{"compound": "tetragonal rutile tin dioxide", "system": "Sc_Sn defect, charge +1, spin 1, about C2v symmetry, nucleus: Sn with 6 O at 2.01 to 2.18 Å, 2.18 Å from the atom with the most spin, mean of 2 alike", "method": "r2SCAN on HSE06 geometries", "remark": "the isotropic part lacks core polarization", "isotropic ¹¹⁹Sn hyperfine coupling a [MHz]": 62.0, "axial ¹¹⁹Sn hyperfine coupling b (A∥ = a + 2b) [MHz]": 2.73}